Calculated properties

Calculations on tricarbonyl(trimethylenemethane)ruthenium adsorbed on a full inhibitor layer of butylphosphonic acid (bound by BuPO3H2 + OH* → PC4H10O3* + H2O; 5.4 per nm²) on amorphous Al₂O₃ with 7.2 OH/nm² (1.11 nm² cell) with rev-vdW-DF2//r²SCAN+rVV10 (remark: not checked against measurements; one patch of a glass that a learned potential made; the reference layer relaxed to a lower form; the slab has a lower form) yield a molecular adsorption energy, E(surface + molecule) − E(surface) − E(molecule) of -0.49 eV.